First-principles data

formula	symmetry	functional	d_max from Sn to its first coordination shell [angstrom]
Si₄Ge₃Sn	Amm2, No. 38	HSE06	2.538